| formula | system | method | remark | result |
|---|---|---|---|---|
| free-standing (001) slab of polar orthorhombic (Pca21) HfO₂ with 2 cation layers | polar along c, added OH⁻/H⁺ ion pairs at 1 per 26 Å² cell, anion on the positive face and cation on the negative | r²SCAN+rVV10 | not checked against measurements | ⟨d(M–OH)⟩ for μ_2-OH on the P− face 2.18 Å; Bader charge averaged over OH species bonded to 2 cations at the surface with negative bound charge -0.67 e |
| free-standing (011) slab of polar orthorhombic (Pca21) Hf₀.₅Zr₀.₅O₂ with 8 cation layers | polarization along the c axis, alternating Hf/Zr layers, coverage of 3 HF per 37 Å² on each surface | r²SCAN+rVV10 | not checked against measurements | ⟨d(M–OH)⟩ for μ_2-OH on the P− face 2.14 Å; Bader charge averaged over OH species bonded to 2 cations at the surface with negative bound charge -0.66 e; mean metal–H₂O distance for H₂O bonded to 1 metal atom at the negative polar face 2.29 Å; mean Bader charge of H₂O ligands bound to 1 cation on the face at the negative end of the polarization 0.06 e |
| isolated slab with 8 metal-atom layers built from bulk P21/c ZrO₂ in the (111) orientation | after adsorption of 4 H₂O per 49 Å² on each of the two surfaces | r²SCAN+rVV10 | not checked against measurements | average bond length of surface OH bridging 2 metal atoms 2.17 Å; average Bader charge of surface OH bonded to 2 cations -0.70 e; average bond length of surface H₂O bonded to 1 metal atom 2.40 Å; ⟨q_Bader⟩ of μ_1-H₂O at the surface 0.01 e |